Q: What does HSE06 ΔSCF give for the mean line of the regular O atoms inside the amorphous Al2O3 in a stack of amorphous Al$_2$O$_3$ on cubic bixbyite In$_2$O$_3$(001) (remark: one small model of the interface; includes this model's interface dipole)?
A: The core-level O 1s binding-energy shift (relative to the mean line inside the bixbyite In2O3) is 1.03 eV.

Task: estimate the HSE06 hybrid DFT result for an O vacancy with added 2 F near the interface of amorphous Al2O3 on amorphous In3GaZn2O8 (2.6 Å into the amorphous In3GaZn2O8 from interface 1) (remark: one site in one model; not checked against measurements).
Answer: passivation energy gain relative to 2 free F atoms (positive = bound), for charge 0 both with and without the added atoms 8.98 eV and energy released on binding 2 free F atoms, for E$_F$ = E$_{CBM}$ of amorphous In$_3$GaZn$_2$O$_8$ 8.98 eV

Task: estimate the ωB97M-V//ωB97X-D3(BJ) result for the gas-phase ion-pair formation e⁻ + BH(OEt) → BH⁻ + OEt⁺ (rearranged) + e⁻ (remark: not checked against measurements).
Answer: E$_{th}$ (thermochemical, 0 K) 11.13 eV

Task: estimate the rev-vdW-DF2//r2SCAN+rVV10 result for VCp2 adsorbed on hydroxylated α-Al2O3(0001), with 15.3 bridging OH per nm² (non-dissociative adsorption, θ = 0.73 nm⁻²) (remark: not checked against measurements).
Answer: adsorption energy E$_{ads}$ (negative = exothermic) -0.67 eV